Simulation summary

According to HISS, MnCo3Ga4 (space group P4/mmm) (+3% uniaxial strain along [001]) has a magnetization M of 1.1 μ_B/atom.

At the N12 level, BaCu3O4 (space group Cmmm) shows a magnetization M of 0.1 μ_B/atom.

At the MS-PBEl level, GaNi2Pd (space group P4/mmm) ((110) in-plane biaxial strain of +1.6%, no out-of-plane cell relaxation) shows a magnetization M of 0.2 μ_B/atom.

According to WC, VInCaF6 (space group P312) has a magnetization M of 0.2 μ_B/atom.